First-principles data

crystal; space group; functional; bulk modulus [GPa]
intermetallic ZrMnAu₄; C2/m; PBEsol; 154
Ti₄Ni₃PtGe₄ (titanium nickel platinum germanide); P4̄3m; r2SCAN; 160
Ti4Co2AlGa5; I4mm; PBEsol; 143
intermetallic Ti₂Co₃Al; P4/mmm; PBEsol; 181
TcAgF6; R-3; MACE-MPA-0 (machine-learned potential); 9
LaHBrI; P6₃mc; vdW-DF3-opt1; 25
Cs₂ZnGeCl₆; Fm3̄m; LDA; 43
ordered AlP₀.₆As₀.₄; Imm2; GFN1-xTB (tight binding); 69
intermetallic W₂Ni₆Mg₃Zn; I4mm; PBEsol; 150
VRh; Cmcm; HSE06; 264
Zr₃RhZn₃Ge₂ (zirconium rhodium zinc germanide); P6̄2m; PBEsol; 138
NbOsAs (niobium osmium arsenide); F4̄3m; PBEsol; 215